Within PBEsol+U, a (11-20) slab of Ti6NO2 in P-31m (5.1 Å thick film) is found to have a N(E) within ~0.2 eV of E_F of 1.235 states/eV per atom.
Within DFT-LDA, a (10-10) slab of ScZr8 in P6/mmm (7.4 Å thick film) is found to have a N(E) within ~0.2 eV of E_F of 1.775 states/eV per atom.
Within DFT-LDA, a (10-10) slab of Zr6CO2 in P-31m (14.6 Å thick film) is found to have a N(E) within ~0.2 eV of E_F of 0.862 states/eV per atom.
Within r²SCAN+SOC, a (001) slab of Lu2Pt in Pnma (12.7 Å thick film) is found to have a N(E) within ~0.2 eV of E_F of 0.900 states/eV per atom.